K2ThCu2S4 in C2/m / N12 (remark: without LO-TO splitting) / maximum zone-center phonon frequency (no LO-TO splitting): 309 cm-1
lithium hexafluoroarsenate(V) in Fm-3m, #225 / GGA-PBEsol / wavenumber of the lowest-lying optical phonon at the Brillouin zone centre (negative if imaginary): -48.27 cm-1 / direction-averaged optical dielectric constant: 1.912 / directionally averaged long-wavelength refractive index: 1.383 / optical birefringence (extraordinary minus ordinary): 0.000
Gd3YO in Pm-3m, #221, at 0.5 GPa / r²SCAN / DOS near EF (about ±0.2 eV): 0.728 states/eV per atom / spin polarization near EF: 27.79 % / largest atomic spin magnetic moment: 7.177 Bohr magnetons
Mg4S2SeTe in Cm, #8 / r²SCAN / Debye characteristic temperature from elastic data: 274.1 K
Pt8Ag in I4/mmm, #139 / BEEF-vdW / cell volume per atom: 16.1 Å³ per atom
RhPtZnGa in Pmmm, #47 / MS0 / DOS near EF (about ±0.2 eV): 0.252 states/eV per atom
MnHfH6 in R-3m, #166 / r2SCAN+rVV10 / cell volume per atom: 6.5 Å³ per atom
CsKS in R-3m / GGA-PBEsol / polycrystalline shear modulus in the Voigt-Reuss-Hill approximation: 7.66 GPa / Young's modulus (Voigt–Reuss–Hill average): 19.98 GPa / elastic stiffness constant C11: 25.91 GPa / elastic stiffness constant C12: 11.62 GPa / elastic stiffness constant C13: 13.17 GPa
anti-ThCr2Si2-type Gd2BiO2, uniaxial [001] strain of +0.5% / BEEF-vdW / DOS near EF (about ±0.2 eV): 0.162 states/eV per atom / spin polarization near EF: -18.98 % / largest atomic spin magnetic moment: 6.742 Bohr magnetons / E_strained − E_unstrained: 0.055 meV atom⁻¹ / uniaxial stress σ (positive in tension): 0.393 GPa
Al2CO in P-4m2, +1% biaxial strain in the (001) plane / TM / E_strained − E_unstrained: 1.430 meV atom⁻¹ / half-trace of the in-plane stress tensor (compression negative): 2.106 GPa
Hf2TaMo3 in P4mm, #99 / GGA-PBEsol / elastic stiffness constant C33: 292.7 GPa / elastic stiffness constant C44: 35.79 GPa / Drude plasma energy ħω_p averaged over directions: 5.510 eV / intraband plasma frequency ωp (E ∥ ab): 6.249 eV / Drude ħω_p (c-axis component): 3.602 eV / (ρλ)_avg over directions: 7.705 10⁻¹⁶ Ω m²
Y6AlGaSe4 in C2/m, #12, +0.5% biaxial strain parallel to (001) / PET-OMAD-S (machine-learned potential) (remark: without LO-TO splitting) / maximum zone-center phonon frequency (no LO-TO splitting): 293 cm-1
La2ZnAl3 in R-3m, #166 / r²SCAN (remark: without LO-TO splitting) / maximum zone-center phonon frequency (no LO-TO splitting): 319 cm-1
Pd8Te in I4/mmm, +2% uniaxial strain along [001], other dimensions held / GGA-PBEsol / DOS near EF (about ±0.2 eV): 1.058 states/eV per atom / E_strained − E_unstrained: 4.016 meV atom⁻¹ / uniaxial stress σ (positive in tension): 4.122 GPa
MgAg2SiSe2S2 in Pc, #7 / WC (remark: doubtful: it includes the strain energy of another functional's geometry) / ΔH_mix relative to MgAg2SiSe4 (Pmn21) and MgAg2SiS4 (Pmn21): 3.626 meV atom⁻¹
Zr3Mn2Pd in P4/mmm / GGA-PBEsol / DOS near EF (about ±0.2 eV): 0.570 states/eV per atom / polycrystalline shear modulus in the Voigt-Reuss-Hill approximation: 46.20 GPa / Young's modulus (Voigt–Reuss–Hill average): 126.6 GPa / elastic stiffness constant C11: 285.8 GPa / elastic stiffness constant C12: 92.86 GPa / elastic stiffness constant C13: 112.2 GPa
Fr2WOCl5 in I4mm, +3% biaxial strain in the (001) plane, other dimensions held / HSE (remark: doubtful: the average over energy may be far from the value at the Fermi level itself, and can even change the other way) / DOS near EF (about ±0.2 eV): 0.546 states/eV per atom
Al4GaN5 in Immm, #71 / HSE06+BSE / BSE refractive index at 589 nm: 2.346
Rb4Br3I in Cmmm / GGA-PBEsol / polycrystalline shear modulus in the Voigt-Reuss-Hill approximation: 6.45 GPa / Young's modulus (Voigt–Reuss–Hill average): 16.61 GPa / ν (Hill average): 0.287 / polycrystalline longitudinal sound velocity: 2.491 km/s / transverse wave speed cT in a polycrystalline solid: 1.360 km/s
In2Al3P5 in Imm2, #44 / GGA-PBEsol / cell volume per atom: 22.2 Å³ per atom
B5N4As in I-4, #82, same cell size and shape as B5N4P / HSE12s / calculated Eg (direct): 4.652 eV
SnPb3S2Se2 in Cm, #8 / HSE (remark: doubtful: the cells may differ in a second way, such as a distortion that only some of them made, so their differences needn't come from the stated change) / calculated electronic band gap: 0.73 eV
Mg3TaN3 in Cmcm, #63, +2% biaxial strain parallel to (100) / GGA-PBEsol (remark: doubtful: the gap is so narrow that the bands may be crossed or inverted) / calculated electronic band gap: 0.07 eV
CSi3 in P3m1, #156 / r2SCAN+rVV10 / cell volume per atom: 14.7 Å³ per atom